## low-density a-InGaZnO$_4$ (ρ = 5.53 g/cm³), Ga atom (bonded to 4 O; 3.90 Å from the defect) at an O vacancy (charge +2; the missing O was bonded to 2 Ga and 2 Zn; nearest metals Zn at 2.1 Å, Ga at 2.3 Å, Ga at 2.4 Å, Zn at 2.4 Å and Ga at 2.9 Å)
r²SCAN results
remark: not checked against measurements; a learned potential made the glass; without the cell's charged background, about 0.2 eV higher per unit of positive charge; with the core hole its sign may differ
initial-state Ga 1s binding-energy shift (relative to its element's mean in the defect-free film): 0.29 eV
initial-state Ga 1s binding-energy shift (relative to the same atom without the defect): 0.28 eV